DFT results

At the HSE12 level, AgZn2MnS4 (I-42m) shows a N(E) within ~0.4 eV of EF of 0.204 states/eV per atom, a spin polarization near the Fermi level of 99.31 % and a largest local spin magnetic moment μ_spin of 4.350 μB.